## MgHg2SeTe2 in Cm, (010) surface, 9.0 Å film
PBEsol results
E_vac − E_CBM: 4.22 eV

## In2BiTe in Cmcm, (001) surface, 12.3 Å film
r2SCAN+D4 results
E_vac − E_CBM: 4.08 eV